Formula, Case, Theory, Remark, Thermochemical threshold energy at 0 K [eV]
gas-phase dissociative ionization e⁻ + Al(EtCp)Me2 → Al(EtCp)Me⁺ + CH3 + 2 e⁻, -, r2SCAN-D4//ωB97X-D3(BJ), not checked against measurements, 7.99
electron-induced loss of a singly charged oxygen cation from gas-phase TeOCl2 leaving neutral TeCl2 and 2 free electrons, -, B2GP-PLYP-D3(BJ)//ωB97X-D3(BJ), not checked against measurements, 17.35
gas-phase dissociative electron attachment e⁻ + ZrEtCl → ZrEt⁻ + Cl, -, r2SCAN-D4//ωB97X-D3(BJ), not checked against measurements; a ground state's spin is unsure, 4.79
reaction IrF6(g) + e⁻ → IrF5⁺(g) + F(g) + 2e⁻, -, r2SCAN-D4//ωB97X-D3(BJ), not checked against measurements, 15.15
dipolar dissociation (DD) channel e⁻ + SbOBr2 → O⁻ + [SbBr2]⁺ + e⁻ (gas phase), -, B2GP-PLYP-D3(BJ)//ωB97X-D3(BJ), not checked against measurements, 9.47
the gas-phase dissociative ionization e⁻ + BH(OH) → BH + OH⁺ + 2 e⁻, -, B2GP-PLYP-D3(BJ)//ωB97X-D3(BJ), not checked against measurements, 18.60
dipolar dissociation (DD) channel e⁻ + WF6 → F⁻ + [WF5]⁺ + e⁻ (gas phase), -, B2GP-PLYP-D3(BJ)//ωB97X-D3(BJ), not checked against measurements, 10.70
gas-phase dissociative ionization e⁻ + EtCHO → CH2CH2CHO⁺ (much stretched) + H + 2 e⁻, parent molecule: propanal, B2GP-PLYP-D3(BJ)//ωB97X-D3(BJ), this method's mean absolute error is over its lab check's limit; DFT may falsely share the charge between the ion's pieces, 12.30
gas-phase dissociative ionization e⁻ + Si(vinyl)F2 → Si(vinyl)F + F⁺ + 2 e⁻, -, B2GP-PLYP-D3(BJ)//ωB97X-D3(BJ), not checked against measurements, 22.42
electron-impact dissociative attachment of AlCl(NH2) gas forming Al(NH2) and Cl⁻, -, B2GP-PLYP-D3(BJ)//ωB97X-D3(BJ), not checked against measurements, -0.19
"electron-induced breakup of a free In(OH) molecule into atomic indium, the OH⁺ cation and 2 outgoing electrons", -, PBE0-D3(BJ)//ωB97X-D3(BJ), not checked against measurements, 16.84
gas-phase ion-pair formation e⁻ + Hf(OMe)3 → Hf(OMe)2⁺ + OCH3⁻ + e⁻, -, CCSD(T)//ωB97X-D3(BJ), not checked against measurements, 9.62
gas-phase dissociative ionization e⁻ + SiMe(NMe2)2 → Si(NMe2)2 + CH3⁺ + 2 e⁻, -, CCSD(T)//ωB97X-D3(BJ), not checked against measurements, 11.50
electron-induced loss of a singly charged fluorine cation from gas-phase MoF3Cl2 leaving neutral MoF2Cl2 and 2 free electrons, -, ωB97M-V//ωB97X-D3(BJ), not checked against measurements, 21.02
gas-phase ion-pair formation e⁻ + GaH3(NHMe2) → GaH2(NHMe2)⁺ + H⁻ + e⁻, -, r2SCAN-D4//ωB97X-D3(BJ), not checked against measurements, 8.26
gas-phase ion-pair formation e⁻ + AuMe(C2H4) → Au(C2H4)⁺ + CH3⁻ + e⁻, -, r2SCAN-D4//ωB97X-D3(BJ), not checked against measurements, 10.25